AtH4N in P-43m, #215 by GGA-PBEsol (remark: without LO-TO splitting) => highest optical phonon frequency at Γ 3081 1/cm
GeHfO8Ti2 in Cmmm, #65 by PBEsol0 => optical transition energy (median) 9.204 eV